Relaxed structures from a DFT study of As on B's site next to a vacancy of B in BAs (F-43m)

They can include metastable forms and reference structures, such as a clean host or a free molecule. Learned potentials proposed many of the starting structures, and made any amorphous part.

A periodic cell (As129B126, charge +1), relaxed in r2SCAN:
255
Lattice="-9.5691 9.5691 9.5691 9.5691 -9.5691 9.5691 9.5691 9.5691 -9.5691" pbc="T T T"
As 5.951 8.367 -5.952
As 5.984 13.151 -5.983
B 4.789 4.797 -4.786
B 9.576 4.773 -4.774
B 7.18 7.179 -4.778
B 4.769 9.574 -4.769
B 4.794 14.342 -4.785
As 3.6 3.609 -3.589
As 8.376 3.586 -3.583
As 13.151 3.596 -3.596
As 5.985 5.987 -3.584
As 10.767 5.983 -3.588
As 3.58 8.376 -3.58
As 8.378 8.374 -3.585
As 5.984 10.761 -3.585
As 3.596 13.141 -3.594
B 4.813 2.43 -2.389
B 9.571 2.392 -2.39
B 14.343 2.398 -2.398
B 2.396 4.801 -2.398
B 7.194 4.801 -2.391
B 11.961 4.789 -2.391
B 4.788 7.185 -2.391
B 9.578 7.183 -2.39
B 2.387 9.57 -2.387
B 7.183 9.569 -2.39
B 4.79 11.954 -2.391
As 6.005 3.615 -1.198
As 10.766 3.592 -1.196
As 3.591 5.994 -1.197
As 8.385 5.992 -1.193
As 1.191 8.377 -1.193
As 5.987 8.377 -1.193
As 3.591 10.763 -1.194
As 3.624 15.508 -1.213
B 2.438 2.434 -0.05
B 7.181 2.398 -0.009
B 11.959 2.392 -0.003
B 16.704 2.432 0.014
B 4.802 4.805 -0.009
B 9.573 4.79 0.002
B 2.393 7.184 0
B 7.187 7.185 0.004
B -0.005 9.57 0.004
B 4.79 9.569 0.004
B 2.392 11.956 0
B 4.801 14.329 0.002
As 5.975 1.202 1.167
As 10.764 1.192 1.189
As 15.531 1.197 1.196
As 3.616 3.62 1.189
As 8.377 3.59 1.193
As 13.153 3.587 1.194
As 1.197 5.994 1.198
As 5.991 5.993 1.197
As 10.769 5.984 1.204
As -1.202 8.376 1.203
As 3.59 8.377 1.197
As 8.382 8.377 1.207
As 1.193 10.763 1.196
As 5.988 10.766 1.202
As 3.589 13.152 1.193
As 1.197 15.554 1.157
As 17.782 -1.333 1.342
As 1.338 1.337 1.306
B 9.569 -2.387 2.386
B 14.344 -2.393 2.392
B 2.431 -0.011 2.408
B 7.171 0 2.377
B 11.958 0 2.389
B 16.698 0.017 2.434
B -0.009 2.428 2.416
B 4.79 2.393 2.377
B 9.568 2.384 2.382
B 14.347 2.394 2.395
B -2.396 4.789 2.396
B 2.395 4.797 2.389
B 7.178 4.785 2.387
B 11.961 4.776 2.391
B -0.001 7.182 2.394
B 4.787 7.18 2.39
B 9.577 7.181 2.407
B -2.397 9.568 2.403
B 2.389 9.569 2.39
B 7.186 9.569 2.404
B -0.001 11.959 2.392
B 4.783 11.959 2.392
B -2.396 14.342 2.395
B 2.391 14.36 2.378
B 0.011 16.709 2.417
As 8.369 -3.575 3.578
As 13.153 -3.586 3.591
As 1.198 -1.194 3.588
As 5.976 -1.192 3.574
As 10.762 -1.193 3.585
As -1.192 1.195 3.597
As 3.614 1.201 3.601
As 8.367 1.196 3.579
As 13.152 1.192 3.588
As 1.206 3.612 3.606
As 5.984 3.589 3.583
As 10.765 3.572 3.575
As -1.192 5.983 3.589
As 3.593 5.987 3.589
As 8.375 5.977 3.587
As 13.166 5.966 3.588
As -3.595 8.37 3.609
As 1.196 8.376 3.589
As 5.982 8.374 3.588
As -1.197 10.765 3.591
As 3.582 10.766 3.582
As -3.592 13.152 3.596
As 1.195 13.16 3.581
As -1.2 15.524 3.61
B 4.78 -4.777 4.777
B 9.568 -4.762 4.773
B 2.395 -2.392 4.78
B 7.172 -2.385 4.777
B 11.959 -2.385 4.784
B 0.005 0 4.787
B 4.794 -0.004 4.79
B 9.564 0 4.779
B -2.389 2.391 4.787
B 2.398 2.392 4.787
B 7.172 2.385 4.78
B 11.959 2.385 4.781
B 0 4.793 4.794
B 4.783 4.782 4.781
B 9.561 4.751 4.763
B 11.977 7.15 4.792
B -2.387 7.171 4.787
B 2.39 7.177 4.784
B 7.173 7.172 4.782
B -4.8 9.556 4.823
B 0 9.569 4.785
B 4.771 9.565 4.771
B -2.39 11.959 4.788
B 2.391 11.964 4.779
As 10.766 5.925 5.941
As 8.346 -5.926 5.955
As 5.966 -3.57 5.974
As 10.762 -3.575 5.979
As 3.587 -1.193 5.98
As 8.367 -1.191 5.977
As 1.204 1.194 5.983
As 5.982 1.194 5.984
As 10.761 1.194 5.979
As -1.181 3.576 5.984
As 3.591 3.588 5.984
As 8.367 3.577 5.977
As -3.553 5.946 5.976
As 1.198 5.984 5.986
As 5.98 5.976 5.98
As -5.964 8.314 6.04
As -1.193 8.372 5.981
As 3.585 8.372 5.979
As 8.382 8.359 5.974
As -3.586 10.769 5.986
As 1.195 10.768 5.978
As 5.955 10.772 5.955
B 9.557 -7.101 7.128
B 9.576 7.114 7.144
B 7.142 9.554 7.138
B 7.159 -4.756 7.173
B 4.777 -2.384 7.178
B 9.565 -2.383 7.175
B 2.396 0 7.179
B 7.175 0 7.18
B 0.01 2.384 7.179
B 4.782 2.386 7.178
B 9.564 2.385 7.176
B -2.37 4.762 7.176
B 2.391 4.781 7.178
B 7.169 4.774 7.176
B 11.967 4.76 7.167
B -4.739 7.122 7.153
B 0.001 7.176 7.178
B 4.778 7.169 7.172
B -2.389 9.568 7.174
B 2.39 9.568 7.173
As 8.233 -8.228 8.237
As -5.972 10.807 8.284
As 5.951 -5.949 8.366
As 10.756 -5.945 8.371
As 3.58 -3.578 8.375
As 8.364 -3.572 8.372
As 1.2 -1.192 8.378
As 5.975 -1.191 8.376
As -1.188 1.192 8.378
As 3.587 1.194 8.378
As 8.369 1.193 8.377
As -3.573 3.573 8.373
As 1.199 3.583 8.377
As 5.975 3.579 8.375
As 10.766 3.577 8.368
As -1.191 5.974 8.372
As 3.583 5.974 8.375
As 8.378 5.962 8.366
As -3.584 8.361 8.358
As 1.195 8.372 8.372
As 5.966 8.37 8.371
As -1.193 10.764 8.37
As 3.582 10.767 8.368
B -7.155 7.159 9.507
As 9.635 9.481 9.487
B -4.801 9.576 9.514
B 4.769 -4.768 9.576
B 9.565 -4.761 9.569
B 2.391 -2.386 9.577
B 7.171 -2.384 9.573
B 0.005 0 9.577
B 4.781 0 9.577
B -2.382 2.384 9.574
B 2.388 2.385 9.576
B 7.171 2.386 9.574
B 0.004 4.781 9.572
B 4.766 4.763 9.57
B 9.566 4.771 9.564
B 7.136 7.132 9.555
B -2.388 7.174 9.564
B 2.39 7.174 9.568
B 0 9.568 9.564
B 4.774 9.568 9.566
As -5.982 8.378 10.718
As 8.372 -5.962 10.762
As 5.978 -3.581 10.77
As 3.587 -1.194 10.777
As 1.198 1.192 10.778
As 5.975 1.193 10.777
As -1.192 3.587 10.77
As 3.579 3.575 10.777
As 8.37 3.581 10.765
As 5.951 5.949 10.77
As -3.587 5.98 10.756
As 1.195 5.979 10.767
As -1.196 8.374 10.757
As 3.582 8.371 10.764
B -4.79 7.182 11.941
B 4.783 -2.391 11.972
B 2.394 -0.001 11.98
B 0.007 2.391 11.975
B 4.776 2.382 11.98
B -2.391 4.786 11.958
B 2.391 4.783 11.968
As -5.984 5.987 13.142
As 1.212 -1.197 13.186
As -1.183 1.203 13.178
As 3.579 1.187 13.191
As -3.594 3.595 13.15
As 1.194 3.592 13.172
B -2.395 2.401 14.349
B 0.028 0.002 14.395
B 2.391 2.393 14.39
As 1.205 1.23 15.63
As 1.488 -1.277 17.538

A periodic cell (As129B126, charge +1), relaxed in HSE06:
255
Lattice="-9.5425 9.5425 9.5425 9.5425 -9.5425 9.5425 9.5425 9.5425 -9.5425" pbc="T T T"
As 5.967 13.115 -5.966
As 5.935 8.344 -5.937
B 4.777 4.785 -4.774
B 9.55 4.76 -4.761
B 7.16 7.159 -4.766
B 4.756 9.547 -4.757
B 4.78 14.302 -4.771
As 3.591 3.601 -3.58
As 8.353 3.576 -3.573
As 13.114 3.586 -3.586
As 5.969 5.97 -3.574
As 10.737 5.967 -3.579
As 3.571 8.352 -3.57
As 8.355 8.351 -3.576
As 5.968 10.731 -3.575
As 3.585 13.105 -3.584
B 4.803 2.426 -2.391
B 9.545 2.385 -2.384
B 14.303 2.391 -2.391
B 7.174 4.788 -2.386
B 11.927 4.776 -2.385
B 4.775 7.165 -2.384
B 9.551 7.163 -2.384
B 2.38 9.544 -2.381
B 7.163 9.543 -2.383
B 4.777 11.92 -2.384
As 5.988 3.604 -1.196
As 10.735 3.582 -1.193
As 3.581 5.977 -1.194
As 8.361 5.975 -1.19
As 5.97 8.353 -1.189
As 3.581 10.733 -1.191
As 3.614 15.465 -1.209
B 2.427 2.423 -0.058
B 7.161 2.391 -0.011
B 11.925 2.386 -0.002
B 16.656 2.426 0.015
B 4.789 4.791 -0.011
B 9.546 4.777 0.003
B 2.386 7.164 -0.001
B 7.167 7.165 0.004
B 4.777 9.542 0.004
B 2.385 11.922 -0.001
B 4.788 14.289 0.002
As 5.955 1.197 1.159
As 10.733 1.189 1.186
As 15.486 1.194 1.192
As 3.605 3.606 1.18
As 8.353 3.58 1.189
As 13.116 3.579 1.192
As 1.193 5.977 1.194
As 5.974 5.975 1.192
As 10.738 5.968 1.202
As -1.198 8.353 1.199
As 3.58 8.353 1.193
As 8.359 8.353 1.205
As 1.19 10.733 1.192
As 5.972 10.735 1.201
As 3.579 13.115 1.19
As 1.193 15.51 1.153
As 17.734 -1.332 1.336
As 1.335 1.332 1.3
B 9.542 -2.38 2.379
B 2.424 -0.012 2.399
B 7.149 0 2.367
B 11.925 0 2.383
B 16.653 0.017 2.424
B -0.01 2.42 2.407
B 4.776 2.385 2.368
B 9.54 2.377 2.375
B 14.307 2.387 2.388
B -2.389 4.776 2.389
B 2.388 4.781 2.378
B 7.158 4.772 2.38
B 11.928 4.765 2.387
B -0.001 7.162 2.387
B 4.773 7.16 2.383
B 9.551 7.162 2.402
B -2.39 9.541 2.396
B 2.382 9.542 2.382
B 7.167 9.542 2.4
B -0.001 11.925 2.385
B 4.77 11.926 2.385
B -2.389 14.302 2.387
B 2.384 14.32 2.371
B 0.011 16.661 2.409
As 8.346 -3.566 3.568
As 13.116 -3.576 3.58
As 1.194 -1.191 3.577
As 5.959 -1.189 3.563
As 10.732 -1.19 3.575
As -1.189 1.191 3.585
As 3.603 1.197 3.589
As 8.342 1.192 3.567
As 13.115 1.189 3.578
As 1.203 3.601 3.594
As 5.967 3.578 3.571
As 10.734 3.562 3.566
As -1.189 5.967 3.578
As 3.583 5.968 3.577
As 8.351 5.96 3.577
As 13.129 5.953 3.582
As -3.584 8.347 3.599
As 5.965 8.349 3.577
As 1.193 8.352 3.579
As -1.192 10.734 3.58
As 3.572 10.736 3.571
As -3.582 13.116 3.585
As 1.192 13.123 3.57
As -1.196 15.48 3.599
B 9.533 4.738 4.75
B 4.767 -4.764 4.764
B 9.541 -4.749 4.76
B 2.389 -2.386 4.766
B 7.151 -2.378 4.762
B 11.926 -2.378 4.77
B 0.005 -0.001 4.773
B 4.781 -0.004 4.775
B 9.536 0 4.765
B -2.383 2.384 4.773
B 2.39 2.384 4.772
B 7.151 2.378 4.766
B 11.925 2.379 4.768
B 0 4.778 4.78
B 4.77 4.767 4.766
B 11.943 7.136 4.786
B -2.379 7.151 4.774
B 2.383 7.156 4.769
B 7.152 7.151 4.768
B -4.783 9.532 4.81
B 0.001 9.543 4.772
B 4.757 9.538 4.758
B -2.381 11.927 4.773
B 2.384 11.931 4.766
As 8.321 -5.909 5.938
As 10.735 5.91 5.927
As 5.937 10.741 5.938
As 5.949 -3.56 5.956
As 10.732 -3.565 5.962
As 3.576 -1.19 5.963
As 8.343 -1.188 5.96
As 1.2 1.19 5.966
As 5.965 1.19 5.966
As 10.73 1.19 5.962
As -1.178 3.565 5.967
As 3.581 3.577 5.966
As 8.343 3.567 5.96
As -3.542 5.928 5.959
As 1.195 5.966 5.968
As 5.962 5.958 5.962
As -5.936 8.295 6.031
As -1.189 8.348 5.964
As 3.574 8.348 5.961
As 8.357 8.335 5.958
As -3.572 10.74 5.967
As 1.192 10.738 5.961
B 9.526 -7.077 7.114
B 11.933 4.747 7.148
B -4.721 7.1 7.138
B 9.539 7.089 7.124
B 7.12 9.527 7.118
B 11.932 -4.754 7.151
B 7.138 -4.743 7.153
B 4.763 -2.377 7.158
B 9.538 -2.377 7.155
B 2.388 -0.001 7.159
B 7.154 0 7.159
B 0.01 2.377 7.159
B 4.767 2.378 7.158
B 9.537 2.378 7.156
B -2.363 4.748 7.157
B 2.384 4.767 7.157
B 7.146 4.759 7.156
B 4.764 7.148 7.152
B 0.002 7.155 7.158
B -2.381 9.541 7.154
B 2.383 9.541 7.153
As 8.206 -8.203 8.213
As -5.959 10.773 8.241
As 5.933 -5.932 8.343
As 10.724 -5.926 8.347
As 8.339 -3.561 8.348
As 10.736 3.566 8.345
As 8.35 5.941 8.343
As -1.187 5.957 8.349
As -3.571 8.336 8.334
As 1.192 8.348 8.348
As 5.948 8.346 8.347
As -1.19 10.734 8.346
As 3.571 10.737 8.345
As 3.569 -3.567 8.352
As 1.196 -1.189 8.355
As 5.958 -1.188 8.353
As 10.73 -1.188 8.352
As -1.184 1.188 8.355
As 3.576 1.19 8.355
As 8.345 1.19 8.353
As -3.563 3.563 8.35
As 1.195 3.573 8.354
As 5.957 3.567 8.351
As 3.573 5.957 8.351
B 4.755 -4.754 9.55
B 9.537 -4.747 9.543
B 7.15 -2.378 9.547
B 9.537 0 9.546
B -2.375 2.377 9.548
B 2.382 2.378 9.55
B 7.15 2.379 9.548
B 4.752 4.749 9.543
B 0.004 4.767 9.546
B 9.538 4.756 9.537
B -7.137 7.14 9.48
B 7.115 7.111 9.527
B -2.38 7.154 9.538
B 2.383 7.153 9.542
B -4.791 9.546 9.48
B 0.001 9.541 9.537
B 4.76 9.542 9.539
As 9.604 9.457 9.46
B 2.384 -2.379 9.551
B 0.005 0 9.551
B 4.767 0 9.551
As 8.348 -5.945 10.731
As 5.96 -3.571 10.74
As 3.577 -1.191 10.748
As 1.195 1.188 10.749
As 5.957 1.189 10.747
As -1.188 3.575 10.742
As 3.568 3.564 10.747
As 8.347 3.57 10.735
As 5.933 5.932 10.74
As -3.577 5.962 10.726
As 1.191 5.961 10.738
As -1.193 8.35 10.727
As 3.571 8.348 10.734
As -5.966 8.354 10.685
B 4.77 -2.384 11.94
B 2.387 -0.001 11.948
B 0.007 2.384 11.943
B 4.762 2.376 11.947
B -2.385 4.773 11.925
B 2.384 4.769 11.936
B -4.777 7.162 11.906
B 4.761 7.156 11.927
As -1.176 1.198 13.146
As -3.583 3.584 13.114
As 1.191 3.579 13.139
As -5.968 5.97 13.105
As 1.21 -1.193 13.153
As 3.57 1.183 13.156
B -2.389 2.394 14.311
B 0.032 0.001 14.362
B 2.387 2.386 14.353
As 1.205 1.229 15.602
As 1.473 -1.281 17.487

A periodic cell (As129B126, charge +1, net moment 2 μB), relaxed in HSE06:
255
Lattice="-9.5425 9.5425 9.5425 9.5425 -9.5425 9.5425 9.5425 9.5425 -9.5425" pbc="T T T"
B 7.124 9.558 -7.124
As 5.941 8.343 -5.942
B 4.773 4.783 -4.774
B 7.158 7.157 -4.763
B 4.76 9.547 -4.761
B 4.771 14.308 -4.771
As 3.584 3.595 -3.585
As 8.348 3.573 -3.57
As 13.117 3.581 -3.583
As 5.965 5.967 -3.574
As 10.736 5.963 -3.576
As 8.352 8.349 -3.574
As 3.573 8.351 -3.573
As 5.966 10.732 -3.576
As 3.582 13.107 -3.583
B 4.777 2.412 -2.382
B 9.541 2.382 -2.382
B 2.392 4.786 -2.392
B 7.166 4.781 -2.384
B 11.928 4.771 -2.384
B 4.773 7.164 -2.385
B 9.548 7.159 -2.384
B 2.383 9.544 -2.383
B 7.161 9.543 -2.384
B 4.775 11.922 -2.384
B 2.39 14.292 -2.39
As 8.346 1.192 -1.194
As 1.193 3.607 -1.194
As 5.973 3.594 -1.195
As 10.733 3.578 -1.193
As 3.581 5.975 -1.193
As 8.356 5.97 -1.191
As 1.19 8.353 -1.191
As 5.968 8.352 -1.191
As 3.58 10.732 -1.191
As 1.193 13.108 -1.194
As 5.976 13.106 -1.192
As 3.606 15.459 -1.191
B 2.44 2.442 -0.025
B 7.153 2.389 -0.006
B 11.925 2.384 -0.003
B 0.001 4.791 -0.002
B 4.788 4.793 -0.005
B 9.543 4.772 0
B 2.388 7.164 0
B 7.165 7.164 0.001
B -0.003 9.543 0.002
B 4.775 9.543 0.002
B 2.386 11.921 0.002
B -0.004 14.293 0.003
B 4.789 14.286 0.007
B 2.398 16.636 0.003
As 5.955 1.196 1.177
As 10.732 1.19 1.187
As 15.495 1.193 1.188
As -1.189 3.597 1.189
As 3.607 3.618 1.199
As 8.349 3.578 1.19
As 13.118 3.576 1.188
As 1.195 5.977 1.196
As 5.974 5.976 1.194
As 10.735 5.964 1.193
As -1.196 8.352 1.196
As 3.581 8.353 1.195
As 8.355 8.353 1.196
As 1.191 10.732 1.194
As 5.97 10.734 1.196
As -1.197 13.108 1.196
As 3.58 13.11 1.196
As 1.194 15.477 1.192
As 1.347 1.339 1.317
As -1.329 17.749 1.329
B 9.541 -2.378 2.377
B 2.427 -0.015 2.414
B 7.151 0.002 2.377
B 11.926 0 2.381
B -0.01 2.421 2.414
B 4.778 2.391 2.381
B 9.539 2.379 2.377
B 14.311 2.388 2.386
B -2.389 4.777 2.389
B 2.391 4.79 2.39
B 7.159 4.773 2.383
B 11.924 4.763 2.38
B -0.002 7.163 2.389
B 4.776 7.162 2.386
B 9.546 7.158 2.389
B -2.389 9.544 2.389
B 2.383 9.541 2.384
B 7.165 9.544 2.391
B -0.002 11.921 2.389
B 4.773 11.923 2.387
B -2.389 14.302 2.388
B 2.385 14.299 2.394
B 0.015 16.654 2.421
As 8.348 -3.567 3.568
As 13.116 -3.575 3.577
As 1.195 -1.194 3.587
As 5.963 -1.191 3.571
As 10.733 -1.19 3.574
As -1.188 1.193 3.589
As 3.606 1.199 3.599
As 8.346 1.191 3.572
As 13.118 1.19 3.576
As -3.577 3.576 3.577
As 1.203 3.606 3.6
As 5.969 3.581 3.578
As 10.734 3.564 3.566
As -1.194 5.97 3.58
As 3.584 5.975 3.584
As 8.353 5.962 3.576
As 13.125 5.95 3.569
As -3.584 8.348 3.583
As 1.192 8.353 3.581
As 5.971 8.351 3.579
As -1.196 10.733 3.582
As 3.574 10.733 3.574
As -3.584 13.116 3.583
As 1.192 13.11 3.584
As -1.199 15.477 3.605
As 3.578 15.505 3.573
B 4.771 -4.77 4.769
B 9.547 -4.749 4.754
B 2.39 -2.39 4.773
B 7.156 -2.381 4.766
B 11.927 -2.379 4.769
B 0.004 0 4.777
B 4.783 -0.005 4.781
B 9.54 0 4.767
B -2.386 2.388 4.774
B 2.39 2.388 4.777
B 7.155 2.38 4.769
B 11.926 2.38 4.767
B 9.535 4.744 4.753
B -0.005 4.784 4.783
B 4.773 4.772 4.771
B 11.923 7.136 4.763
B -2.39 7.159 4.775
B 2.384 7.16 4.774
B 7.163 7.157 4.773
B -0.003 9.542 4.773
B 4.761 9.537 4.759
B -4.782 9.553 4.782
B -2.388 11.926 4.775
B 2.385 11.922 4.774
B 0.005 14.297 4.786
As 8.343 -5.925 5.935
As 10.733 5.917 5.936
As -5.938 8.295 5.937
As 5.943 10.741 5.936
As 5.958 -3.568 5.958
As 10.735 -3.567 5.961
As 3.578 -1.192 5.965
As 8.347 -1.19 5.961
As 1.197 1.194 5.968
As 5.968 1.191 5.968
As 10.733 1.19 5.962
As -1.189 3.576 5.967
As 3.582 3.581 5.968
As 8.346 3.568 5.962
As -3.57 5.95 5.96
As 1.193 5.971 5.97
As 5.969 5.962 5.964
As 8.374 8.343 5.962
As -1.196 8.351 5.966
As 3.577 8.351 5.964
As -3.584 10.742 5.971
As 1.19 10.734 5.966
B 9.567 -7.101 7.102
B 9.539 7.093 7.143
B 7.128 9.527 7.115
B 7.152 -4.753 7.151
B 4.768 -2.382 7.158
B 9.542 -2.378 7.154
B 2.387 -0.001 7.159
B 7.158 -0.001 7.159
B 0.003 2.384 7.159
B 4.768 2.379 7.157
B 9.54 2.379 7.156
B -2.38 4.763 7.16
B 2.384 4.771 7.157
B 7.148 4.757 7.157
B -4.764 7.136 7.162
B -0.003 7.159 7.158
B 4.769 7.152 7.152
B -2.391 9.544 7.155
B 2.383 9.542 7.155
B 4.765 11.93 7.152
As -8.058 8.194 8.057
As 5.942 -5.937 8.339
As 3.572 -3.572 8.349
As 8.346 -3.566 8.347
As 5.958 3.568 8.35
As 8.35 5.935 8.348
As -1.194 5.964 8.349
As 3.575 5.963 8.349
As 5.955 8.349 8.347
As -3.585 8.35 8.345
As 1.19 8.352 8.347
As 3.574 10.737 8.345
As -5.983 10.76 8.291
As 1.195 -1.191 8.352
As 5.961 -1.19 8.35
As -1.187 1.19 8.352
As 3.576 1.191 8.352
As 8.348 1.189 8.351
As 1.193 3.578 8.351
B 4.759 -4.759 9.547
B 2.384 -2.383 9.545
B 7.153 -2.38 9.544
B 0.004 0 9.545
B 4.769 -0.001 9.545
B -2.377 2.379 9.545
B 2.382 2.382 9.543
B 7.153 2.379 9.544
B 0 4.772 9.542
B 4.756 4.755 9.537
B 7.121 7.111 9.527
B -2.389 7.158 9.538
B 2.383 7.159 9.536
As -9.461 9.472 9.461
B -0.003 9.542 9.538
B 4.765 9.542 9.538
B -4.793 9.553 9.512
B 7.128 -7.122 9.552
As 5.962 -3.573 10.736
As 3.576 -1.191 10.738
As 1.193 1.192 10.739
As 5.96 1.191 10.738
As -1.19 3.578 10.736
As 3.57 3.573 10.737
As 5.937 5.935 10.741
As -3.577 5.962 10.732
As 1.191 5.97 10.729
As -5.962 8.343 10.71
As 3.573 8.349 10.732
As -1.197 8.353 10.729
B 4.767 -2.384 11.932
B 2.387 0.001 11.933
B 0.005 2.389 11.931
B 4.767 2.383 11.93
B -2.383 4.773 11.925
B 2.383 4.781 11.919
B -4.774 7.157 11.921
B 4.763 7.157 11.926
As 1.197 -1.192 13.127
As -1.178 1.196 13.13
As 3.571 1.2 13.126
As -3.579 3.581 13.115
As 1.195 3.594 13.111
B 0.03 0.011 14.335
B -2.381 2.391 14.307
B 2.382 2.412 14.307
As 1.251 1.218 15.525
As -1.317 1.339 17.738
